Computed values

crystal; space group; system; method; remark; surface energy [J/m²]; measured
4H-zinc selenide(10-10) surface; -; 3.5 Å thick; PBEsol; -; 0.3; ZnSe (F-43m): surface energy = 0.6 J/m² ((110) face, fracture energy, fracture experiments)
ordered Ge0.5Si0.5O2(0 0 1) surface; C2, #5; 19.0 Å thick; RPBE; doubtful: it includes the strain energy of another functional's geometry; 1.1; -
Al2GaSb3(0 1 0) surface; Imm2, #44; 13.0 Å thick; LDA; doubtful: it includes the strain energy of another functional's geometry; 0.8; -
Ta2O5; Cmmm; (010) surface, 19.7 Å film; PBEsol; doubtful: it includes the strain energy of another functional's geometry; 0.8; -